Relaxed structures from a DFT study of the reaction AsH3(g) → AsH2* + H* (dissociative adsorption; AsH2 goes to the Ga atom and H to the Bi atom) at two bonded surface atoms (bare Ga and bare Bi) on clean GaAs(110)

They can include metastable forms and reference structures, such as a clean host or a free molecule. Learned potentials proposed many of the starting structures, and made any amorphous part.

A slab (As30BiGa30H15), relaxed in r2SCAN+rVV10 with the first 24 atoms held:
76
Lattice="11.9806 0 0 0 11.2954 0 0 0 25" pbc="T T F"
H 0 0.529 6.033
H 3.994 0.529 6.033
H 7.987 0.529 6.033
H 1.997 3.73 6
H 5.99 3.73 6
H 9.984 3.73 6
H 0 6.176 6.033
H 3.994 6.176 6.033
H 7.987 6.176 6.033
H 1.997 9.378 6
H 5.99 9.378 6
H 9.984 9.378 6
As 0 1.412 7.282
As 3.994 1.412 7.282
As 7.987 1.412 7.282
Ga 1.997 2.824 7.282
Ga 5.99 2.824 7.282
Ga 9.984 2.824 7.282
As 0 7.06 7.282
As 3.994 7.06 7.282
As 7.987 7.06 7.282
Ga 1.997 8.472 7.282
Ga 5.99 8.472 7.282
Ga 9.984 8.472 7.282
Ga 0 5.567 9.237
Ga 3.998 5.57 9.243
Ga 7.982 5.567 9.236
Ga 0.003 11.222 9.241
Ga 7.986 11.224 9.243
As 1.999 4.159 9.293
As 5.988 4.151 9.3
As 9.982 4.161 9.291
As 1.998 9.809 9.291
As 5.989 9.812 9.29
As 9.985 9.814 9.286
Ga 3.993 11.228 9.254
As 7.99 6.97 11.25
Ga 9.988 8.386 11.245
As 3.991 1.319 11.291
As 7.988 1.319 11.268
As 11.978 1.319 11.264
Ga 1.994 2.739 11.266
Ga 5.991 2.735 11.278
Ga 9.982 2.743 11.259
As 3.996 6.958 11.271
As 11.978 6.96 11.255
Ga 1.995 8.377 11.252
Ga 5.991 8.386 11.252
As 1.993 9.815 13.238
As 5.988 9.835 13.235
As 9.981 9.82 13.234
As 1.991 4.174 13.258
As 6.004 4.165 13.258
As 9.978 4.178 13.257
Ga 4.005 5.581 13.337
Ga 7.977 5.602 13.304
Ga 11.978 5.595 13.317
Ga -0.001 11.238 13.321
Ga 7.991 11.251 13.333
Ga 3.984 11.246 13.358
Ga 9.989 2.328 14.8
Ga 1.981 7.994 14.81
Ga 5.978 8.013 14.799
Ga 9.996 8.001 14.804
Ga 1.917 2.408 14.899
Ga 6.121 2.564 15.074
As 8.039 1.132 15.481
As 11.947 1.14 15.478
As 3.989 6.821 15.482
As 7.981 6.83 15.454
As 11.975 6.795 15.484
Bi 4.011 1.08 15.856
As 6.511 3.973 17.262
H 7.901 4.324 17.712
H 5.799 5.215 17.722
H 6.153 3.084 18.427

A slab (As30BiGa30H15), relaxed in r2SCAN+rVV10 with the first 24 atoms held:
76
Lattice="11.9806 0 0 0 11.2954 0 0 0 25" pbc="T T F"
H 0 0.529 6.033
H 3.994 0.529 6.033
H 7.987 0.529 6.033
H 1.997 3.73 6
H 5.99 3.73 6
H 9.984 3.73 6
H 0 6.176 6.033
H 3.994 6.176 6.033
H 7.987 6.176 6.033
H 1.997 9.378 6
H 5.99 9.378 6
H 9.984 9.378 6
As 0 1.412 7.282
As 3.994 1.412 7.282
As 7.987 1.412 7.282
Ga 1.997 2.824 7.282
Ga 5.99 2.824 7.282
Ga 9.984 2.824 7.282
As 0 7.06 7.282
As 3.994 7.06 7.282
As 7.987 7.06 7.282
Ga 1.997 8.472 7.282
Ga 5.99 8.472 7.282
Ga 9.984 8.472 7.282
Ga -0.001 5.567 9.236
Ga 3.998 5.57 9.242
Ga 7.983 5.568 9.237
Ga 0.002 11.223 9.241
Ga 7.986 11.225 9.245
As 1.999 4.16 9.294
As 5.989 4.152 9.3
As 9.982 4.16 9.289
As 1.998 9.81 9.291
As 5.989 9.812 9.29
As 9.984 9.814 9.287
Ga 3.993 11.227 9.252
Ga 1.99 8.372 11.247
Ga 9.982 8.388 11.249
As 0.001 1.321 11.264
As 3.993 1.32 11.286
As 7.99 1.32 11.271
Ga 1.996 2.74 11.266
Ga 5.994 2.737 11.28
Ga 9.984 2.743 11.259
As 3.995 6.959 11.269
As 7.99 6.964 11.254
As 11.973 6.96 11.255
Ga 5.995 8.383 11.252
As 1.99 9.807 13.231
As 5.998 9.834 13.235
As 9.981 9.831 13.235
As 1.993 4.173 13.262
As 5.998 4.161 13.266
As 9.98 4.178 13.254
Ga -0.001 5.595 13.318
Ga 4.006 5.583 13.334
Ga 7.977 5.596 13.314
Ga 0.001 11.241 13.32
Ga 3.984 11.227 13.336
Ga 7.99 11.267 13.348
Ga 9.981 2.336 14.805
Ga 1.992 7.992 14.81
Ga 6.003 8.012 14.8
Ga 10.007 8.01 14.799
Ga 1.911 2.401 14.899
Ga 6.089 2.55 15.077
As 11.938 1.141 15.479
As 8.028 1.155 15.499
As 0.003 6.798 15.483
As 4.007 6.825 15.477
As 8.005 6.831 15.46
Bi 3.989 1.034 15.836
As 6.026 3.954 17.306
H 4.659 4.357 17.779
H 6.795 5.154 17.795
H 6.356 3.016 18.439

A slab (As30BiGa30H15), relaxed in r2SCAN+rVV10 with the first 24 atoms held:
76
Lattice="11.9806 0 0 0 11.2954 0 0 0 25" pbc="T T F"
H 0 0.529 6.033
H 3.994 0.529 6.033
H 7.987 0.529 6.033
H 1.997 3.73 6
H 5.99 3.73 6
H 9.984 3.73 6
H 0 6.176 6.033
H 3.994 6.176 6.033
H 7.987 6.176 6.033
H 1.997 9.378 6
H 5.99 9.378 6
H 9.984 9.378 6
As 0 1.412 7.282
As 3.994 1.412 7.282
As 7.987 1.412 7.282
Ga 1.997 2.824 7.282
Ga 5.99 2.824 7.282
Ga 9.984 2.824 7.282
As 0 7.06 7.282
As 3.994 7.06 7.282
As 7.987 7.06 7.282
Ga 1.997 8.472 7.282
Ga 5.99 8.472 7.282
Ga 9.984 8.472 7.282
Ga 0.001 5.569 9.237
Ga 3.995 5.573 9.244
Ga 7.985 5.57 9.239
Ga 0.002 11.222 9.242
Ga 7.986 11.222 9.242
As 1.999 4.159 9.293
As 5.989 4.157 9.295
As 9.983 4.161 9.289
As 1.999 9.809 9.293
As 5.988 9.81 9.291
As 9.984 9.814 9.287
Ga 3.993 11.226 9.254
Ga 9.986 8.387 11.248
As -0.001 1.32 11.265
As 3.992 1.318 11.291
As 7.99 1.316 11.266
Ga 1.996 2.739 11.264
Ga 5.994 2.734 11.267
Ga 9.983 2.742 11.258
As 3.994 6.956 11.274
As 7.99 6.968 11.256
As 11.978 6.963 11.256
Ga 1.995 8.379 11.255
Ga 5.99 8.383 11.255
As 1.991 9.815 13.244
As 5.989 9.826 13.24
As 9.987 9.822 13.236
As 1.988 4.176 13.255
As 6.003 4.171 13.252
As 9.981 4.18 13.252
Ga 3.999 5.584 13.346
Ga 7.986 5.605 13.32
Ga 11.978 5.601 13.32
Ga 0 11.246 13.327
Ga 7.99 11.243 13.329
Ga 3.985 11.238 13.357
Ga 9.982 2.338 14.802
Ga 1.995 7.988 14.814
Ga 5.988 8.002 14.808
Ga 9.999 8.004 14.808
Ga 1.905 2.416 14.898
Ga 6.088 2.449 14.948
As 8.034 1.134 15.481
As 11.938 1.147 15.486
As -0.001 6.798 15.484
As 3.997 6.81 15.493
As 7.994 6.829 15.471
Bi 3.99 1.079 15.869
H 6.477 4.023 16.39
As 7.013 4.121 17.829
H 5.94 5.144 18.161
H 6.12 2.972 18.283
